[rVV10] Ba3La3AlGa2Si3 [C2]: computed band gap = 0.00 eV
[BEEF-vdW] Ag4Zn2SnGeS8 [P1]: hole mass (harmonic mean over directions) = 0.426 m_e, energy of mixing from Ag2ZnSnS4 and Ag2ZnGeS4 in the Pc structure = 2.141 meV/atom
[MS-B86bl] Ca2OTe [P4/nmm]: volume = 23.9 Å³/atom
[PET-OMat-S (machine-learned potential)] RhPt2Zn4 [I4/mmm] (remark: doubtful: it relaxed to a cell whose proportions differ from the given one's by over 8%): lowest optical phonon at the zone centre (negative if imaginary) = 64.09 cm⁻¹
[HISS+SOC] PbGe2Si7 [R3m]: computed band gap = 0.00 eV
[DFT (r2SCAN)] FePt [P4/nmm] (remark: doubtful: it relaxed to a cell whose proportions differ from the given one's by over 8%; without LO-TO splitting): highest zone-center phonon = 265 cm-1
[DFT (LDA)] YScAu2Ge2 [P3m1]: density of states within about 0.2 eV of the Fermi level = 0.284 states/eV per atom
[DFT-PBEsol] ordered Na0.5Li0.5Se [P-6m2]: volume = 21.9 Å³/atom
[DFT (r2SCAN)] Ti6MoSn [Pm-3]: volume = 17.2 Å³/atom
[PET-MAD-S 1.6 (machine-learned potential)] W2Nb2GeSi7 [P4mm] (remark: without LO-TO splitting): highest zone-center phonon = 413 cm-1
[PET-OMat-S (machine-learned potential)] HfTi2NbN4 [Pmm2]: lowest optical phonon at the zone centre (negative if imaginary) = 156.1 cm⁻¹
[vdW-DF2] Sc2AuAl [P4/mmm]: density of states within about 0.2 eV of the Fermi level = 0.731 states/eV per atom, mean Fermi velocity = 3.232 10⁵ m/s